Computed values

We ran r²SCAN+rVV10//rev-vdW-DF2 on the elementary step SiF(ads) + H(ads) → HF(ads) + Si(ads) on Rh(100) (remark: the same calculation in rev-vdW-DF2 missed its lab check) and found that its reaction barrier referenced to the separately adsorbed reactants is 2.36 eV.
We ran optB88-vdW//rev-vdW-DF2 on the Langmuir–Hinshelwood step H₂O* + Cl* → HCl* + OH* on the (0001) surface of Ru precovered with 5.9 Cl per nm² (in-plane cell area 1.02 nm²) (remark: the same calculation in rev-vdW-DF2 missed its lab check on clean surfaces' barriers) and found that its reaction barrier referenced to the separately adsorbed reactants is 1.43 eV and its reverse reaction barrier with respect to separately adsorbed products is 0.21 eV.